First-principles data

| Compound | Space group | Case | Method | Remark | Result |
|---|---|---|---|---|---|
| Li5AgH4At2 | C222 | - | r²SCAN | - | formation energy -0.5 eV atom⁻¹ |
| ScSb3Se2Te4 | Pm | - | rVV10 | - | bulk modulus K 31 GPa |
| sodium cadmium aluminum sulfide (NaCd2AlS4) | I-42m | - | vdW-DF3-opt2 | - | formation energy -1.0 eV atom⁻¹ |
| SrHfN2 | R-3m | on the lattice of CaHfN2 | r2SCANh | - | computed E_gap 1.1 eV |
| cadmium mercury zinc sulfide (Cd2HgZnS4) | R3m | - | PET-OMat-S (machine-learned potential) | - | lowest optical-branch frequency at the BZ center (negative for an imaginary mode) 27.16 1/cm |
| Lu3AsS2 | P-3m1 | - | PET-OMat-S (machine-learned potential) | - | polycrystalline shear modulus in the Voigt-Reuss-Hill approximation 48.91 GPa; E_Hill 125.1 GPa; single-crystal elastic constant C11 156.5 GPa; single-crystal elastic constant C12 52.11 GPa; single-crystal elastic constant C13 73.90 GPa; single-crystal elastic constant C33 135.8 GPa |
| SiAs | I4mm | - | r²SCAN | - | bulk resistivity × MFP, basal plane 8.215 10⁻¹⁶ Ω m²; ρ0λ along c 66.39 10⁻¹⁶ Ω m² |
| AuSeO3 | P-1 | - | BEEF-vdW | doubtful: it relaxed to a cell whose proportions differ from the given one's by over 8% | electron effective mass 1.13 mₑ |
| HfScAu8Zn2 | P-1 | - | r²SCAN | - | lowest optical-branch frequency at the BZ center (negative for an imaginary mode) 39.99 1/cm |
| Be5Ti | P6/mmm | on the lattice of Be5Hf | HSE | - | N(E) within ~0.2 eV of EF 0.252 states/eV per atom |
| Ca-Al-In compound Ca2Al2In | Immm | - | r2SCAN+SOC | - | formation energy -0.3 eV atom⁻¹ |
| Ru-Co-Ga compound RuCoGa2 | C2/m | - | PBEsol+DMFT | - | computed E_gap 0.0 eV |
| SnGe4Si | Imm2 | - | HSE12s | - | computed minimum direct band gap 0.602 eV |
| Mg2In2IBr3Cl2 | Fmmm | - | TPSSh | - | computed E_gap 3.1 eV |
| Nb-Ni-Co compound NbNiCo4 | F-43m | - | r²SCAN | doubtful; without LO-TO splitting | highest optical phonon frequency at Γ 391 1/cm |
| Nb-Tl compound Nb2Tl | I4/mmm | - | optB88-vdW | - | N(E) within ~0.2 eV of EF 0.838 states/eV per atom; avg. Fermi velocity vF 3.438 10⁵ m/s |